At the HISS level, a (101̄0)-oriented Cu₃Sn surface (P6₃/mmc, hexagonal) (4.8 Å thin film) (remark: doubtful: it includes the strain energy of another functional's geometry) shows a specific surface energy of 0.89 J m⁻².
According to OFR2, MgCd₂SSe₂ (Immm, orthorhombic) has a computed electronic band gap of 0.42 eV.
According to RS-DDH, an As-for-Se substitution (site 2 of 2) in Cd₃SSe₂ (P31m, trigonal) (1 in every 12 substituted) (remark: doubtful) has a net spin magnetization integrated over the cell of 1 Bohr magnetons and a maximum local spin moment of 0.178 Bohr magnetons.
At the DFT (LDA) level, a (010)-oriented Sc₂Se₃ surface (P2₁/m, monoclinic) (3.8 Å thin film) (remark: doubtful: it includes the strain energy of another functional's geometry) shows a specific surface energy of 0.59 J m⁻².
According to DFT (PBEsol), a (010)-oriented HgZn₂O₃ surface (Fdd2, orthorhombic) (5.1 Å thin film) has a specific surface energy of 0.58 J m⁻².
At the DFT (LDA) level, LaTiAlGe₂ (I4̄m2, tetragonal) shows an average DOS within approximately ±0.2 eV of the Fermi level of 0.752 states/eV per atom.
According to DFT (r2SCAN), a neutral Y-on-Sc antisite defect in Y₂Sc₂Ge₂N (I4/mmm, tetragonal) (cell size N_atoms = 35) has an average DOS within approximately ±0.4 eV of the Fermi level of 0.600 states/eV per atom.
At the DFT (PBEsol) level, MoNi₂Si₃ (R3m, rhombohedral) shows an enthalpy of formation of -0.31 eV atom⁻¹.